DFT-r2SCAN predicts that LuAu3As2 (C2/m) has an electronic DOS in a window of about ±0.4 eV centered on the Fermi energy of 0.197 states/eV per atom. DFT-PBEsol gives AuCu2GeTe4 (P1) an electronic DOS in a window of about ±0.4 eV centered on the Fermi energy of 0.410 states/eV per atom and an energy relative to the ordered I-42m structure of 3.390 meV/atom. DFT-r2SCAN predicts that Pd9AlSn2 (P4/mmm) has an electronic DOS in a window of about ±0.4 eV centered on the Fermi energy of 0.570 states/eV per atom. DFT-HSE06 predicts that NbIrSi (Pnma) has an electronic DOS in a window of about ±0.4 eV centered on the Fermi energy of 0.207 states/eV per atom, an isotropic shear modulus μ (Hill approximation) of 143.7 GPa, a modulus of elasticity (Hill average) of 366.9 GPa, a Hill-averaged Poisson ratio of 0.276, a polycrystalline P-wave velocity of 6.262 km s⁻¹ and a transverse sound velocity vt of the polycrystalline aggregate of 3.482 km s⁻¹.